We ran HISS on an O vacancy with added H and OH near the interface of SiO2 on the polar faces of 4H-SiC (0.7 Å inside the amorphous SiO2 layer from interface 2, which it forms with the C face ((000-1)) of 4H-SiC) (remark: one site in one model; a lower structure may be missing; its depth differs with its charge; not checked against measurements) and found that its binding energy (positive if bound) relative to a free H atom and a free OH radical (charge 0 before and after) is 8.32 eV, its binding energy (positive if bound) relative to a free H atom and a free OH radical (Fermi level at the VBM of 4H-SiC) is 8.32 eV, its binding energy (positive if bound) relative to a free H atom and a free OH radical (Fermi level at mid-gap of 4H-SiC) is 8.32 eV and its binding energy (positive if bound) relative to a free H atom and a free OH radical (Fermi level at the CBM of 4H-SiC) is 8.32 eV.